Simulation summary

r2SCAN+rVV10 gives a free-standing (100) film of 6 cation layers cut from rutile (P42/mnm) SnO2 (2×1 cell, with 2 × (O replaced by 2 F) on each face per 30 Å² cell) (remark: not checked against measurements) a surface stress fxx (x along the 6.40 Å cell edge, tensile > 0) of -1.21 N/m, a surface stress σs perpendicular to the 6.40 Å cell vector (negative if compressive) of 0.07 N/m and a surface shear stress magnitude along the 6.40 Å cell vector of 0.00 N/m.